At the PBEsol level, HfZrN2 in P4/mmm (+1% biaxial strain parallel to (001)) shows a lowest zone-center optical phonon frequency (negative if imaginary) of 173.2 1/cm. According to PET-OMAD-S+D3(BJ) (machine-learned potential), ScBi2SbS6 in R3m has a lowest zone-center optical phonon frequency (negative if imaginary) of 25.95 1/cm. According to PET-OMat-S (machine-learned potential), InGaPAs in P-4m2 has a lowest zone-center optical phonon frequency (negative if imaginary) of 54.60 1/cm. At the SevenNet-0 (machine-learned potential) level, Sn2SSe in P3m1 (constrained to the Pb2SSe lattice) shows a lowest zone-center optical phonon frequency (negative if imaginary) of 26.05 1/cm. At the PBEsol level, Sc2O2Te in I4/mmm shows a lowest zone-center optical phonon frequency (negative if imaginary) of 65.44 1/cm. According to PBE, SiGe in P2_1/m (-1.2% biaxial strain parallel to (001)) has a lowest zone-center optical phonon frequency (negative if imaginary) of 77.79 1/cm. At the r²SCAN level, CO2 in P3221 shows a lowest zone-center optical phonon frequency (negative if imaginary) of 210.1 1/cm. At the PBE+D3(BJ) level, 1T-TaSe2 (-3% biaxial strain parallel to (0001)) shows a lowest zone-center optical phonon frequency (negative if imaginary) of 157.3 1/cm. According to r2SCAN+D3(BJ), W2SSeTe2 in P3m1 (+1.5% biaxial strain parallel to (0001)) has a lowest zone-center optical phonon frequency (negative if imaginary) of 22.45 1/cm. According to SevenNet-l3i5 (machine-learned potential), paraelectric LiNbO3 has a lowest zone-center optical phonon frequency (negative if imaginary) of -201.8 1/cm. At the MACE-MPA-0 (machine-learned potential) level, RbNiP3O9 in R3 shows a lowest zone-center optical phonon frequency (negative if imaginary) of 60.11 1/cm. At the Tersoff (force field) level, GaN (-1.5% biaxial strain parallel to (0001)) shows a lowest zone-center optical phonon frequency (negative if imaginary) of 155.1 1/cm. According to PET-OMat-S (machine-learned potential), ZrHfSiGe in Pmmm has a lowest zone-center optical phonon frequency (negative if imaginary) of 86.22 1/cm. At the PET-OMat-S (machine-learned potential) level, BaHfSb2 in I4/mmm shows a lowest zone-center optical phonon frequency (negative if imaginary) of -97.47 1/cm. At the MACE-MPA-0 (machine-learned potential) level, In8P7As in R3 shows a lowest zone-center optical phonon frequency (negative if imaginary) of 53.88 1/cm. According to MACE-MPA-0 (machine-learned potential), CaCdMn2Bi4 in Pmm2 has a lowest zone-center optical phonon frequency (negative if imaginary) of -30.49 1/cm.